DFT results

Calculations on NiCl2* dissociation to NiCl* + Cl* on the NiSi(111) surface exposing both Ni and Si with rev-vdW-DF2 (remark: it probably has a faster way to split) yield a Ni-Cl distance in the transition state (breaking bond) of 2.62 Å, a magnitude of the transition state's imaginary frequency (rigid slab) of 116 cm-1, a net Bader charge on the adsorbate in the transition state of -1.14 e and a zero-point correction to the forward barrier of -0.01 eV.